Calculated properties

Compound  Space group  Case  Theory  Result
Pd5Mn  Cmmm, No. 65  -  LDA  density of electronic states g(E) within roughly 0.2 eV on either side of the Fermi level 1.274 states/eV per atom; spin polarisation in the vicinity of the Fermi level 20.05 %; maximum local spin moment 3.816 μB
TaRe  Pm-3m  on the lattice of TaMn  LDA  density of electronic states g(E) within roughly 0.2 eV on either side of the Fermi level 0.226 states/eV per atom; average band velocity magnitude at EF 10.40 10⁵ m/s
Sc3Bi2  R-3m, No. 166  -  PBEsol  density of electronic states g(E) within roughly 0.2 eV on either side of the Fermi level 1.075 states/eV per atom
BaIrCuZn  R3m  -  PBEsol  density of electronic states g(E) within roughly 0.2 eV on either side of the Fermi level 0.494 states/eV per atom; average band velocity magnitude at EF 4.513 10⁵ m/s; isotropic shear modulus μ (Hill approximation) 26.02 GPa; VRH Young's modulus 69.44 GPa; C11 154.9 GPa; C12 75.79 GPa